Ba2Bi2O2Se3 (space group C2/m) was studied in DFT (r2SCAN), where its static dielectric constant equals 48.

Within DFT (r2SCAN), ordered Cd₀.₂₅Zn₀.₇₅WO₄ (space group P2, no. 3) ((100) biaxial strain, ε = +1%) is found to have a static dielectric constant of 19.

MgZnO2 (space group Pmc21) was studied in r2SCAN+D3(BJ)-ATM, where its static dielectric constant equals 7.

ZnAlAsS (space group R3m, no. 160) was studied in DFT (PBEsol) (remark: doubtful), where its static dielectric constant equals 11.

Within DFT (r2SCAN), Hg₂SiSe₄ (space group I-4, no. 82) (remark: doubtful) is found to have a static dielectric constant of 17.

LiF₂ (space group P-1, no. 2) was studied in DFT (r2SCAN), where its static dielectric constant equals 6.

Within DFT (PBEsol), CaPbTe₂ (space group P4/mmm, no. 123) (remark: doubtful) is found to have a static dielectric constant of 57.

Within DFT (r2SCAN), Na₃AuSe₂ (space group R-3c, no. 167) (in the Na₃AuS₂ lattice) is found to have a static dielectric constant of 7.

Within DFT (r2SCAN), Al2TeSe4 (space group I4/m) (-3% uniaxial strain along [110]) is found to have a static dielectric constant of 17.

Within DFT (PBEsol), SrHOI (space group P6₃mc, no. 186) (-3% (0001) biaxial strain, out-of-plane dimension fixed) is found to have a static dielectric constant of 7.

CsNaSe (space group P4/nmm, no. 129) (in the RbNaSe lattice) was studied in DFT (r2SCAN), where its static dielectric constant equals 7.

Within DFT (r2SCAN), RbClF₆ (space group R-3m, no. 166) (in the RbBrF₆ lattice) is found to have a static dielectric constant of 10.

BiTeF (space group P6₃mc, no. 186) was studied in DFT (r2SCAN), where its static dielectric constant equals 40.

YSc2InN4 (space group Cmmm) was studied in DFT (PBEsol) (remark: doubtful), where its static dielectric constant equals 117.

CaZnSbH (space group P3m1) was studied in DFT (PBEsol), where its static dielectric constant equals 22.

Y₄Cu₄O₄SSe₃ (space group P4mm, no. 99) was studied in DFT (PBEsol), where its static dielectric constant equals 20.